First-principles data

W(110) slab with a p(2×1) array of O adatoms in threefold-coordinated hollows (½ monolayer), surface W atom (bonded to O and 10 W, and to Cl of the adsorbate; 1.2 Å below the adsorbate-free surface's top heavy atom; one of 2 alike) beside reacted SiMe3Cl (split into C3H9Si (on O) and Cl (on W)), areal coverage of 0.88 per square nanometer; PBEsol ΔSCF on r2SCAN+rVV10 geometries (remark: its lab check passed, but had no case like this; other products may be lower); core-level W 4f7/2 binding energy (from the Fermi level, calibrated to one measured line): 31.54 eV; core-level W 4f7/2 binding-energy shift (relative to the substrate's own line): 0.15 eV
silanol-terminated SiO2 (α-cristobalite, (101) face) with 4.9 single ≡Si–OH sites per nm², W atom (in CH3F4W; bonded to 4 F and C, and to O of the surface) of the adsorbed product of the step O-WF5* + AlMe3 → O-WMeF4* + AlMe2F (earlier: WF6 binds at O-H and loses F as HF), areal coverage of 0.61 per square nanometer; PBEsol ΔSCF on r2SCAN+rVV10 geometries (remark: its lab check passed, but had no case like this; its calibration, in a metal, may not carry over; the product may have lower forms; less sure, as electrons probably drifted into a level that the hole pulls down; functionals disagree widely; less sure for a transition metal in a compound); core-level W 4f7/2 binding energy (from the vacuum level of the adsorbate-free surface, calibrated to one measured line): 42.52 eV